First-principles data

| Compound | Symmetry | Case | Theory | Remark | Surface energy [J/m2] | experiment |
|---|---|---|---|---|---|---|
| KPt2Si2 | I4/mmm | (001) surface, another cut | PBE | - | 0.46 | - |
| 1H-CaAlSi | - | (10-12) facet | r2SCAN | - | 0.99 | - |
| YScAu2 | Fm-3m | (331) facet | r2SCAN+rVV10 | - | 1.42 | - |
| LiGaSi | F-43m | (111) surface | r2SCAN+rVV10 | may be polar | 1.01 | - |
| NiPtGe | P4/nmm | (112) facet, no spin | r2SCAN | - | 1.44 | - |
| inverse perovskite Lu3InN | - | (110) facet | PBE | - | 1.46 | - |
| NiS2 | Pnnm | (010) facet | r2SCAN | - | 0.62 | - |
| Cu2CdI4 | I-42m | (001) facet | optB86b-vdW | - | 0.31 | - |
| rhombohedral LaGaO3 | - | (10-14) facet | r2SCAN | - | 1.19 | - |
| LiIr3 | Imm2 | (010) facet | PBE | - | 2.11 | - |
| ordered Ba0.25Ca0.75Au | P4/mmm | (001) facet | PBE | - | 0.53 | - |
| LaAcTh10 | P3m1 | (0001) surface | r2SCAN+rVV10 | - | 0.77 | - |
| CsSc5AlTe2 | P4/mmm | (001) surface | PBE | - | 0.19 | - |
| 2H-CdI2 | - | (10-13) facet | rev-vdW-DF2 | - | 0.19 | - |
| BaMg2Pb2 | I4/mmm | (112) facet | r2SCAN | - | 0.57 | - |
| stishovite (SiO2) | P42/mnm | (110) surface | r2SCAN+rVV10 | - | 1.71 | SiO2 (phase not stated): mean surface energy = 0.307 J/m² (silica) |